According to r²SCAN+rVV10, the band of the antisymmetric deformation of CH3 bonded to Hf (2 modes per cell) at the reacting site after the step O-H* + HfCp2Me2 → O-Hf(C5H5)2Me* + CH4 on low-cristobalite SiO₂(101) (single-silanol coverage: 4.9 nm⁻²) (A_cell = 1.6 nm²) (remark: such values missed their lab check in r2SCAN+rVV10; the product may have lower forms) has a harmonic wavenumber of the lowest mode in the band of 1442 cm⁻¹ and a highest harmonic normal-mode frequency within the band of 1450 cm⁻¹.

According to rev-vdW-DF2//r²SCAN+rVV10, the reaction Ga(C2H5)3(g) + H* → Ga(C2H5)2* + C2H6(g) (exchange with a surface group; the molecule's C atom bonds to the surface group's H atom, and the rest of the molecule stays on the surface) at a surface N adatom on H-passivated AlN(0001) (2×2) surface with N adatoms (lateral cell area of 1.00 nm²) (remark: not checked against measurements; a higher saddle may lie on the way; a lower path may exist; the saddle covers only a later part of the step; the saddle covers only part of the step) has an activation energy of the reverse reaction starting from the adsorbed products of 0.76 eV.

According to r²SCAN with semicore states, an O atom (bonded to 1 In and 3 Zn at 1.95 to 2.18 Å) in non-crystalline In-Zn oxide of metal composition In:Zn = 1:5 (defect-free, melt-quenched sample 4) (remark: such values missed their lab check; a learned potential made the glass) has an oxygen-17 quadrupolar coupling C_Q of 0.46 MHz.

At the DD-PBE0 on r²SCAN geometries level, an extra Ir atom in hydrogenated amorphous silicon, with 10% H (mean over cells' lowest sites) (remark: not checked against measurements; a learned potential made the glass; an electronic state is unsure) shows a (+/0) defect level above the top of the valence band of 0.51 eV and a (0/−) defect level above the top of the valence band of 0.78 eV.

At the DD-PBE0 on r²SCAN geometries level, La interstitial in a-La₂Si₂O₇ (mean of per-cell minimum-energy sites) (remark: not checked against measurements; a learned potential made the glass) shows a (3+/+) defect level above the top of the valence band of 5.14 eV.

At the harmonic transition-state theory on r²SCAN+rVV10//rev-vdW-DF2 level, the reaction Al(CH3)ClI* → Al(CH3)I* + Cl* on Al-terminated D023-ZrAl3(110) (remark: the same calculation in rev-vdW-DF2 missed its lab check on barriers) shows a decadic logarithm of the forward rate coefficient in s⁻¹ at 200 °C of 11.3, a decadic logarithm of the forward rate coefficient in s⁻¹ at 300 °C of 11.6, a decadic logarithm of the forward rate coefficient in s⁻¹ at 400 °C of 11.8, a log10 of the reverse rate constant in s⁻¹ at 300 °C, per site at unit coverages of 11.3 and a log₁₀ of the surface reaction probability per collision from the gas phase at 300 °C of 0.0.

At the optB86b-vdW on r²SCAN geometries level, a tantalum atom occupying a hafnium lattice site (Ta_Hf) in hafnium diboride in P6/mmm, #191 (remark: not checked against measurements; may not be converged with the cell's size) shows a defect formation energy of dissolved Ta, chemical potentials fixed by bulk Ta and bulk Hf of 0.97 eV.

At the ωB97X-D3(BJ) level, the gas-phase reaction of Ru(CH₂CHCHCH₂)(CO)₂ with CH₄ giving the oxidative-addition product RuH(CH₂CHCHCH₂)(CH₃)(CO)₂ (remark: a species has a lower, rearranged form; the path may end in a higher isomer of the product) shows a reaction entropy change ΔS at 298 K and a pressure of 1 bar of -149.0 J/(mol K) and a ΔZPE_rxn of 1.7 kJ/mol.

According to HSE, the indium–tantalum complex (In_Hf–Ta_Hf) in monoclinic hafnium dioxide (charge +1, spin 1/2, about C1 symmetry, nucleus: Ta with 7 O at 1.93 to 2.25 Å, part of the defect, 3.71 Å from the atom with the most spin) has a spin density integrated over the atom's Voronoi cell of -0.001 electrons, a s-projected spin magnetization within the atom's PAW sphere of -0.001 electrons and a Nd↑ − Nd↓ in the atom's PAW sphere of -0.001 electrons.

At the r²SCAN on HSE06 geometries level, a gold atom occupying a gallium lattice site (Au_Ga) in zinc blende gallium monophosphide (charge +1, spin 3/2, about Td symmetry, nucleus: P with 3 Ga at 2.36 to 2.37 Å and 1 Au at 2.42 Å, 2.42 Å from the atom with the most spin, mean of 4 alike) (remark: the ground state is unsure) shows a spin density integrated over the atom's Voronoi cell of 0.309 electrons.

At the r²SCAN+rVV10 + harmonic transition-state theory on rescaled r²SCAN geometries and vibrations level, interstitial iodine (Iᵢ) diffusion in trinickel aluminide in Pm-3m, #221 (resting configuration: I substitutes for Al and expels it, in I2 gas at 1 bar, ideal dilute solution without compound formation) (remark: not checked against measurements; run without spin, though r2SCAN would give the crystal moments; the lowest interstitial has a host atom off its site, which may take a high barrier to reach; in the undisturbed crystal it would dissolve less, bind to vacancies much more strongly and perhaps move faster; the small cell strains the interstitial, raising its energy; the small cell strains the saddle, raising its energy; one saddle of the network is mostly a move of host atoms, with an assumed prefactor; reaching this path from the most stable site may cost more) shows a log10 permeability in atoms/(m·s) at 100 °C of -87.2, a log10 permeability in atoms/(m·s) at 400 °C of -40.7 and a log10 permeability in atoms/(m·s) at 800 °C of -19.1.

At the r²SCAN with semicore states level, a Ga atom (bonded to 4 O at 1.83 to 1.89 Å) in non-crystalline Ga-Zn oxide of metal composition Ga:Zn = 1:5 (defect-free, melt-quenched sample 4) (remark: such values missed their lab check; a learned potential made the glass) shows a ⁷¹Ga quadrupolar coupling constant C_Q of 16.6 MHz.

At the PBEsol on r²SCAN geometries level, interstitial iron (Feᵢ) diffusion in zirconium in P6₃/mmc, #194 (remark: not checked against measurements; activation energies built on it missed their lab check) shows an activation energy for migration in the [001] direction of 0.36 eV and a migration barrier in all three dimensions of 0.36 eV.

According to a collision-limit estimate on r²SCAN-D4//PBE0-D3(BJ), the gas-phase reaction [YMe3]2 → 2 YMe3 (remark: not checked against measurements) has an upper-limit estimate of log10(k∞ / s⁻¹) at T = 200 °C of -4.7, an upper-limit estimate of log10(k∞ / s⁻¹) at T = 300 °C of -0.4 and an upper-limit estimate of log10(k∞ / s⁻¹) at T = 400 °C of 2.5.

At the DD-PBE0 on r²SCAN geometries level, Ru interstitial in a-CaMgSi₂O₆ (EF = (E_VBM + E_CBM)/2) (remark: not checked against measurements; a learned potential made the glass) shows a lowest-energy charge state of 2 e.

According to binary-encounter-Bethe (BEB) theory on Hartree-Fock orbitals with an ωB97M-V threshold, gaseous SnH3Br (name: bromotrihydridotin) (remark: this method missed its lab check) has a maximum of the total ionization cross section σ_ion(E) for electron collisions of 9.46 Å².

At the GGA-PBEsol level, the band of the symmetric stretch of H bonded to two B (the higher in wavenumber of 2 such; one mode per cell) at the reacting site after the step Si-H* + B2H6 → Si-B2H5* + H2 on (2×1)-reconstructed Si(100) surface with each dimer atom capped by a single H (A_cell = 1.2 nm²) (remark: not checked against measurements; the product may have lower forms) shows an IR intensity per cell with the field normal to the surface of 0.0 km/mol.

According to LAK on r²SCAN geometries, a Ga atom (bonded to 5 O; 3.31 Å from the defect) at an O vacancy holding one H (charge -1; as H on metal; the missing O was bonded to 3 Ga; nearest metals Ga at 1.7 Å, Ga at 1.8 Å, Ga at 2.2 Å, Zn at 2.9 Å and Ga at 3.1 Å) in non-crystalline Ga-Zn oxide of metal composition Ga:Zn = 2:1 (remark: such values missed their lab check; a learned potential made the glass; metals trap two of the electrons) has a ⁷¹Ga quadrupolar coupling constant C_Q of 10.3 MHz.

At the harmonic transition-state theory on optB88-vdW//rev-vdW-DF2 level, Mo(C₆H₆)₂* → Mo(cyclo[CCHCHCHCHCH])(C₆H₆)* + H* on Mo(321) with 10.8 NH per nm² adsorbed beforehand (lateral cell area: 1.67 nm²) (remark: the same calculation in rev-vdW-DF2 missed its lab check on clean surfaces' barriers; may be too fast, as any rise to the separated fragments isn't counted) shows a common logarithm of the reaction probability per surface collision from the gas phase at 300 °C, layer blocking not included of -2.8.

According to rev-vdW-DF2//r²SCAN+rVV10, the ligand transfer F* + SOCl2 → Cl* + SOFCl, which hands Cl to a top Ga atom (originally bonded to 5 F) on fivefold site on the (01-12) surface of GaF₃ (A = 2.01 nm² per surface cell) (remark: not checked against measurements) has an adsorption energy of the unreacted molecule (negative = exothermic) of -1.10 eV and a final-state energy before desorption, relative to the separated reactants of -0.43 eV.

According to DD-PBE0, a N₂ molecule at an interstitial site in amorphous InGaZnO with an In:Ga:Zn ratio of 3:1:1 (void-adjacent site average) (remark: a learned potential made the glass; not checked against measurements; a lower hop is often missed; one hop doesn't show how mobile it is) has a minimum Ea for one intersite jump of N₂ (q = 0) of 2.27 eV.

At the DD-RSH-CAM level, interstitial Ag in ferroelectric LiNbO3 in R3c (remark: a further charge may be stable; a lower state may be missing; this method missed its lab check) shows a maximum stable charge state of 5 e.

At the LAK on r²SCAN geometries level, a Zn atom (bonded to 5 O; to 4 O without the defect; 2.42 Å from the defect) at interstitial H (charge +1; as a hydroxyl; nearest metals Zn at 2.4 Å, In at 2.6 Å, In at 2.8 Å, In at 2.8 Å and In at 3.4 Å) in non-crystalline In-Zn oxide of metal composition In:Zn = 2:1 (remark: such values missed their lab check; a learned potential made the glass; includes a lasting rearrangement of the glass) shows a ⁶⁷Zn C_Q of 18.9 MHz.

At the rev-vdW-DF2 level, elemental phosphorus in Cmce, #64 (black-P-type (axes a < c < b), uniaxial tensile stress along [010]) shows a true stress at 1% tensile strain of 0.50 GPa, a true stress at 2.5% tensile strain of 1.13 GPa and a true stress at 5% tensile strain of 1.88 GPa.

According to harmonic transition-state theory on RPBE//rev-vdW-DF2, the reaction Al(CH3CH(CH2)CH3)3* → Al(CH3CH(CH2)CH3)2* + CH3CH(CH2)CH3* on Al-terminated RuAl(100) precovered with 1.9 (EtCp) per nm² (lateral cell area: 1.61 nm²) (remark: the layer rearranges into a lower form than its reference; counts from the reactant's rearranged layer; the top may be too high, as its layer is in a higher form than the reactant's; the search may have missed a lower arrangement of the layer; may be too fast, as any rise to the separated fragments isn't counted; the reactant is unbound in this method, so this means little) has a decadic logarithm of the forward rate coefficient in s⁻¹ at 200 °C of -5.7, a decadic logarithm of the forward rate coefficient in s⁻¹ at 300 °C of -2.8 and a decadic logarithm of the forward rate coefficient in s⁻¹ at 400 °C of -0.7.

According to r²SCAN molecular dynamics, one impact of a neutral 25 eV Ar atom on initially clean W(110) carrying 14.2 F per square nanometre (normal incidence, aimed 0.1 Å from the highest atom (F), path passing 0.08 Å from F 1.6 Å above the top and 1.37 Å from W at the top, slab at 0 K, depth below the host's highest atom (negative above)) (remark: one trajectory, not a mean) has a projectile–nearest-atom separation at 1.2 fs of 3.22 Å, a projectile–nearest-atom separation at 7.1 fs of 2.57 Å, a projectile–nearest-atom separation at 13 fs of 1.95 Å, a projectile–nearest-atom separation at 20.5 fs of 1.52 Å, a projectile–nearest-atom separation at 21.8 fs of 1.53 Å and a projectile–nearest-atom separation at 48.7 fs of 2.20 Å.

At the LAK on r²SCAN geometries level, the 18 In atoms in non-crystalline In-Zn oxide of metal composition In:Zn = 1:3 (defect-free, melt-quenched sample 5) (remark: such values missed their lab check, which had only other elements; a learned potential made the glass) shows a ¹¹⁵In C_Q magnitude averaged over all sites of 197 MHz, a mean absolute ¹¹⁵In quadrupolar coupling constant C_Q over the 7 sites coordinated by 5 O atoms of 200 MHz and a mean absolute ¹¹⁵In quadrupolar coupling constant C_Q over the 9 sites coordinated by 6 O atoms of 186 MHz.

At the optB86b-vdW on r²SCAN geometries level, Mn migration by the vacancy mechanism in Pd2Si in P-62m (on Pd's site, paired with a vacancy of Pd) (remark: not checked against measurements) shows a binding energy of the solute–vacancy pair (positive values mean binding) of 0.10 eV.

At the ωB97M-V/SMD//B3LYP-D4 level, silicon nitride Si-N scission by OH⁻ with N(CH₃)₄⁺ (aqueous, cluster model Si(NH₂)(OH)₂-NHSiH₃) (associative alternative to the most favorable pathway found, 1 M etchant as a preformed complex, 3 added explicit waters) (remark: this method missed its lab check; ωB97M-V's Si-N barriers are far below those from measured etch rates) shows a Gibbs energy of activation at 25 °C taken as the largest increase from the reactants or any preceding minimum of 62.6 kJ/mol.

At the transition-state theory on r²SCAN+rVV10 level, the ligand transfer O* + CF4 → O-CF3* + F*, which hands F to a top Al atom (originally bonded to 3 O) on bare a-Al₂O₃ slab (A = 1.11 nm² per surface cell) (remark: not checked against measurements; one patch of a glass that a learned potential made) shows a log10 r (r in s⁻¹ per free site) from the gas phase at 1 Torr, 150 °C of -12.1, a log10 r (r in s⁻¹ per free site) from the gas phase at 1 Torr, 250 °C of -9.3, a log10 r (r in s⁻¹ per free site) from the gas phase at 1 Torr, 350 °C of -7.4, a log10 of the first-order rate constant in s⁻¹ for reaction of the adsorbed reactant at 150 °C of -5.1, a log10 of the first-order rate constant in s⁻¹ for reaction of the adsorbed reactant at 250 °C of -1.8 and a log10 of the first-order rate constant in s⁻¹ for reaction of the adsorbed reactant at 350 °C of 0.4.

According to RPBE//r²SCAN+rVV10, a neutral Zn atom on Ga's site in clean GaAs(001)-c(4×4)β, strained by +3.0% in its plane (lateral cell area of 1.35 nm²) (remark: r2SCAN+rVV10 missed its lab check; a carrier lies partly on the slab's underside; may include the trapping of the dopant's carrier) has a segregation energy, atomic layer 9 → atomic layer 3 (negative values favor segregation) of -0.25 eV, an energy change on moving the solute from the ninth to the fifth atomic layer (negative if favourable) of -0.06 eV and a segregation energy from the ninth to the seventh atomic layer (negative if favorable) of -0.01 eV.

According to HSE06-D3(BJ) on r²SCAN+rVV10 geometries, a bilayer of GaSe-type GaInS2 (S-In-Ga-S from the bottom) on GaSe-type GaInS2 (S-Ga-In-S from the bottom) midway between AbbA BaaB and AbbA CbbC stacking (stacking written from the bottom layer up, anion sites capitalized) (remark: not checked against measurements; sensitive to the layer spacing, which this method didn't relax) has a total energy relative to AbbA BaaB stacking of 21.36 meV per unit cell.